DFT results

[harmonic transition-state theory on RPBE//rev-vdW-DF2] dissociation of adsorbed SiHCl into adsorbed SiCl and H on Rh(100) (remark: the saddle is mainly another motion than the bond's breaking): log10 of the forward rate constant in s⁻¹ (200 °C) = 12.1, log10 of the forward rate constant in s⁻¹ (300 °C) = 12.2, log10 of the forward rate constant in s⁻¹ (400 °C) = 12.3, log10 of the backward rate constant in s⁻¹ (300 °C, per site at unit coverages) = -0.8